Neutral Ca on the Co site (CaCo) in CaCoAsO4F (C2/c, no. 15) (32-atom cell) was studied in DFT (PBEsol), where its total spin magnetic moment of the cell equals 9 μ_B and its largest on-site spin moment equals 2.550 μ_B.

CsRbPb2Bi2 (Imm2, no. 44) was studied in r2SCAN meta-GGA, where its enthalpy of formation equals -0.4 eV per atom.